Computed values

Q: What does optPBE-vdW give for Sn_Al (next to 6 Al and 6 Cu) in Cu₃Al₄ (R3̄m) (x_Sn = 6.25%)?
A: The electronic density of states near the Fermi level (within about 0.4 eV) is 0.316 states/eV per atom.

Task: estimate the HSE12s result for PtPd2Ni5Ge8 (Pm).
Answer: electronic density of states near the Fermi level (within about 0.4 eV) 0.228 states/eV per atom

Task: estimate the r2SCAN+D3(BJ)-ATM result for P_C in Sc₅C (R3̄m) (site fraction 1/4).
Answer: electronic density of states near the Fermi level (within about 0.4 eV) 1.251 states/eV per atom

Q: What does r2SCAN+SOC give for Nb₄InTe₄Se₄ (F4̄3m)?
A: The electronic density of states near the Fermi level (within about 0.4 eV) is 0.606 states/eV per atom.

Q: What does r2SCAN+SOC give for neutral In_Ca in SrCaPd₄In₂ (P6̄m2) (supercell size: 32 atoms)?
A: The electronic density of states near the Fermi level (within about 0.4 eV) is 0.436 states/eV per atom.

Q: What does WC give for CrRu2Zn (P4/mmm)?
A: The electronic density of states near the Fermi level (within about 0.4 eV) is 0.888 states/eV per atom.

Q: What does HSE03 give for Ag_Pd (site 2 of 2) in NaPd₃Ge₂ (Imma) (site fraction 1/18)?
A: The electronic density of states near the Fermi level (within about 0.4 eV) is 0.176 states/eV per atom.

Q: What does BEEF-vdW give for neutral Hf_Rh in Hf₂ZrRh (P4/mmm) (supercell size: 32 atoms)?
A: The electronic density of states near the Fermi level (within about 0.4 eV) is 1.082 states/eV per atom.

Q: What does rMS-RPBEl give for Hf_Nb (next to 2 Cu and 12 Nb) in Nb₃Cu₂ (I4/mmm) (site fraction 1/15)?
A: The electronic density of states near the Fermi level (within about 0.4 eV) is 0.639 states/eV per atom.

Q: What does r2SCAN give for neutral V_Si in Ta₄CoSi (P4/mcc) (supercell size: 24 atoms)?
A: The electronic density of states near the Fermi level (within about 0.4 eV) is 0.782 states/eV per atom.

Q: What does r2SCAN+SOC give for Au₃Ag₃Ga (P6₃/m)?
A: The electronic density of states near the Fermi level (within about 0.4 eV) is 0.274 states/eV per atom.

Task: estimate the PBEsol result for Zr4Ti2NbN7 (R-3m).
Answer: electronic density of states near the Fermi level (within about 0.4 eV) 0.381 states/eV per atom, arithmetic mean of the Voigt and Reuss shear moduli 165.3 GPa, E_VRH 415.0 GPa, elastic modulus C11 484.3 GPa, elastic modulus C12 158.8 GPa and elastic modulus C13 199.6 GPa

Task: estimate the PBEsol result for Ni substituting for Ir in V2MoIr (Fm-3m) (1 in 8).
Answer: electronic density of states near the Fermi level (within about 0.4 eV) 1.124 states/eV per atom, electron spin polarization in an energy window around EF 0.50 %, net spin magnetization integrated over the cell 0.820 μB and maximum local spin moment 0.310 μB

Task: estimate the r2SCAN result for neutral V_Ta (next to 12 Cr, 3 Ga and 1 Ta) in Ta₃Cr₈Ga (P3m1) (supercell size: 36 atoms).
Answer: electronic density of states near the Fermi level (within about 0.4 eV) 0.865 states/eV per atom

Task: estimate the PBEsol result for Pb_Ti in Ti₂GaN (P6₃/mmc) (x_Pb = 25%).
Answer: electronic density of states near the Fermi level (within about 0.4 eV) 0.462 states/eV per atom

Task: estimate the PBEsol result for Pt_Rh in Zr₃Rh₂PdAl₃ (P31m) (site fraction 1/6).
Answer: electronic density of states near the Fermi level (within about 0.4 eV) 0.485 states/eV per atom

Task: estimate the HISS result for RuPb₂ (P4₂/mnm).
Answer: electronic density of states near the Fermi level (within about 0.4 eV) 0.229 states/eV per atom

Task: estimate the rVV10 result for Fe_Mo (site 2 of 2) in ZrMo₂ReS₈ (Pmm2) (site fraction 1/4).
Answer: electronic density of states near the Fermi level (within about 0.4 eV) 0.420 states/eV per atom

Task: estimate the HSE06 result for InSe (Pmmn).
Answer: electronic density of states near the Fermi level (within about 0.4 eV) 0.118 states/eV per atom

Task: estimate the rev-vdW-DF2 result for Hf₃TiSe₈ (R3̄m).
Answer: electronic density of states near the Fermi level (within about 0.4 eV) 0.195 states/eV per atom

Task: estimate the HSE06 result for CuIn₅ (I4/mcm).
Answer: electronic density of states near the Fermi level (within about 0.4 eV) 0.318 states/eV per atom

Task: estimate the LDA result for Ba₂Pd₄SnSb₃ (C222).
Answer: electronic density of states near the Fermi level (within about 0.4 eV) 0.534 states/eV per atom

Task: estimate the HSE06 result for a neutral Al vacancy in Zn7Al (Fm-3m) (32-atom cell) (remark: doubtful).
Answer: electronic density of states near the Fermi level (within about 0.4 eV) 0.287 states/eV per atom

Task: estimate the r2SCAN result for VNi7 (Fm-3m) (remark: doubtful).
Answer: electronic density of states near the Fermi level (within about 0.4 eV) 1.075 states/eV per atom, electron spin polarization in an energy window around EF -62.16 % and maximum local spin moment 0.970 μB

Task: estimate the r2SCAN result for I_S (site 1 of 2) in Sn₄AsSeS₂ (P2/m) (site fraction 1/8).
Answer: electronic density of states near the Fermi level (within about 0.4 eV) 0.290 states/eV per atom

Task: estimate the r2SCAN+D3(BJ) result for Rb₂LiVCl₆ (R3̄m).
Answer: electronic density of states near the Fermi level (within about 0.4 eV) 0.200 states/eV per atom, electron spin polarization in an energy window around EF 100 % and maximum local spin moment 1.840 μB

Q: What does r2SCAN give for Mg substituting for Ta in Ta (Im-3m) (1 in 32)?
A: The electronic density of states near the Fermi level (within about 0.4 eV) is 1.205 states/eV per atom.

Q: What does r2SCAN give for V₃CrRu₄ (Im3̄m)?
A: The electronic density of states near the Fermi level (within about 0.4 eV) is 0.892 states/eV per atom, the electron spin polarization in an energy window around EF is 58.90 % and the maximum local spin moment is 2.967 μB.

Q: What does vdW-DF2 give for VRh₂Ga (I4/mmm)?
A: The electronic density of states near the Fermi level (within about 0.4 eV) is 0.929 states/eV per atom, the electron spin polarization in an energy window around EF is 22.64 % and the maximum local spin moment is 0.292 μB.

Task: estimate the HSE06 result for Ti4TaW13 (Cm) (middle pair).
Answer: electronic density of states near the Fermi level (within about 0.4 eV) 0.626 states/eV per atom

Q: What does HISS give for neutral V_Si (site 2 of 3) in CoSi₄ (P3₁21) (supercell size: 30 atoms) (remark: doubtful: the average over energy may be far from the value at the Fermi level itself, and can even change the other way)?
A: The electronic density of states near the Fermi level (within about 0.4 eV) is 0.171 states/eV per atom.

Q: What does PBEsol give for Zn_Au (3-fold site) in Sr₂Au₆Ge₃ (P31m) (site fraction 1/18)?
A: The electronic density of states near the Fermi level (within about 0.4 eV) is 0.378 states/eV per atom.